Simulation summary

Compound & Space group & System & Theory & Remark & Magnetic moment [Bohr magnetons per atom] \\
\hline
Mn$_{2}$FeSn intermetallic & F$\bar{4}$3m, no. 216 & (110) facet, 4.2 Å film & HISS & - & 2.9 \\
MnRhNiAl intermetallic & F$\bar{4}$3m, no. 216 & - & TM & - & 1.2 \\
MnCoZn$_{2}$ intermetallic & I4/mmm, no. 139 & - & DFT-LDA & - & 1.1 \\
cesium rhodium oxide Cs$_{4}$RhO$_{4}$ & I4/m, no. 87 & (100) facet, 8.6 Å film & r2SCAN meta-GGA & not the ground state & 0.3 \\
CoNi$_{2}$ intermetallic & - & film with its surfaces parallel to the (001) planes, about 12 Å thick ({111} on the underlying cubic axes), with Fe for the outermost Ni & r2SCAN meta-GGA & - & 1.6 \\
copper molybdenum oxide Cu$_{2}$MoO$_{5}$ & C2/m, no. 12 & - & HSE06 hybrid DFT & - & 0.2 \\
silver chromium bromide Ag$_{2}$CrBr$_{6}$ & R$\bar{3}$, no. 148 & isolated sheet, 1 layer & HSE06 hybrid DFT & - & 0.2 \\
MoCo2 & P63/mmc & (10-10) surface, 8.0 Å film & MS1 & - & 0.9 \\
manganese rhenium cadmium germanide MnRe$_{5}$Cd$_{2}$Ge$_{4}$ & Cmmm, no. 65 & - & HSE06 hybrid DFT & not the ground state & 0.3 \\
thallium nickelate(001) surface & Pnma, no. 62 & 10.4 Å film & HISS & - & 0.2 \\
VPd intermetallic & Pnma, no. 62 & (100) facet, 13.8 Å film & HSE06 hybrid DFT & - & 1.1 \\
MgNd$_{2}$Ni$_{2}$ intermetallic & P4/mbm, no. 127 & - & HSE06 hybrid DFT & - & 1.3 \\
Mg2Sc3Ni2 & Cmmm & (110) surface, 10.8 Å film & GGA-PBEsol & - & 0.1 \\
cesium potassium osmium oxide Cs$_{2}$K$_{2}$OsO$_{4}$ & C2/m, no. 12 & (010) facet, 9.6 Å film & HISS & - & 0.2 \\
Fe4Co8InGa3 & Pm-3m & - & GGA-PBEsol & - & 1.3 \\
Sc$_{3}$Co$_{2}$Zn intermetallic & P4/mmm, no. 123 & (101) facet, 5.9 Å film & r2SCAN meta-GGA & - & 0.2 \\
CoAg$_{3}$Zn$_{4}$ intermetallic & P4/mmm, no. 123 & (110) facet, 4.0 Å film & GGA-PBEsol & - & 0.2 \\
LaCrCl5F & I4mm & - & RS-DDH & - & 0.4 \\
monoclinic LaPrSc2Pt4Ge4 & No. 12 & - & SOGGA11 & - & 0.2 \\
Eu$_{2}$Zn$_{4}$Si$_{3}$Ge & Amm2, no. 38 & - & GGA-PBEsol & - & 1.4 \\
L12 uranium trialuminide(111) surface & - & 4.9 Å film & r2SCAN meta-GGA & not the ground state & 0.7 \\
Cs$_{2}$IrClBr$_{5}$(100) surface & I4mm, no. 107 & 7.4 Å film & GGA-PBEsol & - & 0.1 \\
lanthanum tantalum nitride La$_{3}$Ta$_{2}$N$_{6}$ & - & film with its surfaces parallel to the (101) planes, about 12 Å thick, with Cr for the outermost Ta & r2SCAN meta-GGA & - & 0.1 \\
MnCo$_{2}$Ga$_{3}$ intermetallic & P4/mmm, no. 123 & - & DFT-LDA & - & 0.4 \\